Within r²SCAN+rVV10, monoclinic HfO2, space group P21/c, doped with gadolinium (12.5% of cation sites) and containing 3.12% compensating oxygen vacancies (εxx = εyy = 0% referred to the polar phase's (001) plane, this phase's own lowest-energy orientation, one SQS realization, Hf28Gd4O62) is found to have an average bond length of Gd of 2.307 angstrom.